[PBEsol] cubic Ba2 Co1 O6 P1 (#225): total magnetic moment per atom = 0.40 μB/atom
[r²SCAN] NaLi2LaBi2 (P-3m1): elastic stiffness constant C13 = 18.25 GPa, elastic stiffness constant C33 = 65.31 GPa, elastic stiffness constant C44 = 31.71 GPa, νH = 0.182, polycrystalline longitudinal elastic wave velocity vl = 3.495 km s⁻¹, transverse sound velocity vt of the polycrystalline aggregate = 2.180 km s⁻¹
[r²SCAN] trigonal Nb2 S1 Se1 Te2 (#156), under biaxial strain of -0.5% in the (0001) plane: near-Fermi-level density of states (DOS, window half-width ≈ 0.4 eV) = 0.731 states/eV per atom
[LDA] triclinic C8H6N2O2S4 (#2), at a pressure of 6 GPa: computed minimum direct band gap = 0.636 eV
[r²SCAN] tetragonal Ca2 Cu1 In1 O3 S1 (#129): computed minimum direct band gap = 1.221 eV
[r²SCAN] Ta3TiC2Pb2 (P3m1), on the lattice of Ta3TiC2Ge2: computed band gap = 0.00 eV
[PBEsol] tetragonal Au1 Ba1 Mg1 (#129): ΔEf = -0.54 eV/atom
[LC-ωPBE] IrYF6 (R-3): volume per atom = 16.9 Å³ per atom